{"formula": "Al6Cu2Ru", "sg": "P-3m1", "xc": "PBEsol", "lowest optical phonon at the zone centre (negative if imaginary) [cm⁻¹]": 90.22}
{"formula": "Al3As4In2P", "sg": "Cm", "xc": "PBEsol", "lowest optical phonon at the zone centre (negative if imaginary) [cm⁻¹]": 48.75}
{"formula": "Pb4GeTe5", "sg": "I4", "xc": "PET-MAD-S 1.6 (machine-learned potential)", "lowest optical phonon at the zone centre (negative if imaginary) [cm⁻¹]": -26.91}
{"formula": "Ti2In", "sg": "Cmcm", "xc": "PBEsol", "lowest optical phonon at the zone centre (negative if imaginary) [cm⁻¹]": 28.45}
{"formula": "Sc3SiTe2", "sg": "C2/m", "xc": "PBEsol", "lowest optical phonon at the zone centre (negative if imaginary) [cm⁻¹]": 72.24}
{"formula": "BaNiSi", "sg": "P4/nmm", "xc": "PBEsol", "lowest optical phonon at the zone centre (negative if imaginary) [cm⁻¹]": 58.30}
{"formula": "AlIrLiTa", "sg": "F-43m", "xc": "PET-MAD-S 1.6 (machine-learned potential)", "lowest optical phonon at the zone centre (negative if imaginary) [cm⁻¹]": 171.0}
{"formula": "InPd2RhSn2Y3", "sg": "Amm2", "xc": "PBEsol", "lowest optical phonon at the zone centre (negative if imaginary) [cm⁻¹]": 91.65}
{"formula": "AuBaSn", "sg": "Imm2", "xc": "PET-OMat-S (machine-learned potential)", "lowest optical phonon at the zone centre (negative if imaginary) [cm⁻¹]": 40.98}
{"formula": "Cs2H5N", "sg": "Cm", "xc": "PET-MAD-S 1.6+D3(BJ) (machine-learned potential)", "lowest optical phonon at the zone centre (negative if imaginary) [cm⁻¹]": 41.41}
{"formula": "N2OZr8", "sg": "C2/m", "xc": "MACE-MPA-0 (machine-learned potential)", "lowest optical phonon at the zone centre (negative if imaginary) [cm⁻¹]": 52.10}
{"formula": "BeHg2Te3", "sg": "Cmc2_1", "xc": "MACE-MPA-0 (machine-learned potential)", "lowest optical phonon at the zone centre (negative if imaginary) [cm⁻¹]": 26.38}
{"formula": "Ni3Pt4Ta2", "sg": "C2/m", "xc": "PBEsol", "lowest optical phonon at the zone centre (negative if imaginary) [cm⁻¹]": 72.21}
{"formula": "Hf2NiC", "sg": "Cmcm", "xc": "PET-OMat-S (machine-learned potential)", "lowest optical phonon at the zone centre (negative if imaginary) [cm⁻¹]": 69.04}
{"formula": "AsB2Nb4Sn", "sg": "P-6m2", "xc": "MACE-MPA-0 (machine-learned potential)", "lowest optical phonon at the zone centre (negative if imaginary) [cm⁻¹]": 89.16}
{"formula": "NiSiZr", "sg": "P6_3mc", "xc": "SevenNet-l3i5 (machine-learned potential)", "remark": "doubtful: it relaxed to a cell whose proportions differ from the given one's by over 8%", "lowest optical phonon at the zone centre (negative if imaginary) [cm⁻¹]": 45.00}
{"formula": "Mg2O7Ta2", "sg": "P-1", "xc": "PBEsol", "lowest optical phonon at the zone centre (negative if imaginary) [cm⁻¹]": 101.4, "mean electronic relative permittivity": 3.981, "long-wavelength refractive index (mean over directions)": 1.995}
{"formula": "Co2PdTi2", "sg": "P4/mbm", "xc": "PET-OMat-S (machine-learned potential)", "lowest optical phonon at the zone centre (negative if imaginary) [cm⁻¹]": 83.77}
{"formula": "Ag2As2CaSr", "sg": "P-3m1", "xc": "PBEsol", "lowest optical phonon at the zone centre (negative if imaginary) [cm⁻¹]": 10.58}
{"formula": "MoTaV", "sg": "P4/nmm", "xc": "PBEsol", "lowest optical phonon at the zone centre (negative if imaginary) [cm⁻¹]": 51.71}
{"formula": "S5TeZr3", "sg": "P31m", "xc": "PET-MAD-S 1.6+D3(BJ) (machine-learned potential)", "lowest optical phonon at the zone centre (negative if imaginary) [cm⁻¹]": 64.02}
{"formula": "Ir2Sc4Si", "sg": "R-3m", "xc": "PBEsol", "lowest optical phonon at the zone centre (negative if imaginary) [cm⁻¹]": 76.32}
{"formula": "PtCu6", "sg": "R-3", "xc": "PBEsol", "lowest optical phonon at the zone centre (negative if imaginary) [cm⁻¹]": 118.8}
{"formula": "In4P4SZn", "sg": "R3m", "xc": "PBEsol", "lowest optical phonon at the zone centre (negative if imaginary) [cm⁻¹]": 36.64}